First-principles data

[rev-vdW-DF2] the reaction 2 Ni(EtCp)2(g) + 9/2 [AlH(CH3)2]2(g) → Ni2Al3(s) + 6 Al(CH3)3(g) + 4 cyclo[C(CHCH3)CHCHCHCH](g) + 13/2 H2(g) (remark: this method missed its lab check, putting depositions too far uphill): electronic reaction energy = 2.64 eV, reaction free energy with each gas at 1 bar (200 °C) = -5.02 eV, reaction free energy with each gas at 1 bar (300 °C) = -6.41 eV, reaction free energy with each gas at 1 bar (400 °C) = -7.81 eV